Simulation summary

ordered TiGe<sub>0.5</sub>Si<sub>1.5</sub> in Amm2; DFT-PBE; formation energy: -0.3 eV/atom